formula; space group; system; method; result
Au1 Cs1 O8 Se2; C2/m; -; r²SCAN; atomic volume 17.1 Å³ per atom
Co4 Ga1 Mn2 Te1; P4/mmm; -; r²SCAN; theoretical electronic band gap 0.00 eV
Ca1 Mn1 Ni1 O5; P-1; element: Li; r2SCAN+U; "mean potential for lithium intercalation 3.43 V; interstitial lithium storage capacity 57 mAh/g"
F5 Mn3 O1; C2/m; -; r2SCAN+U; atomic volume 12.5 Å³ per atom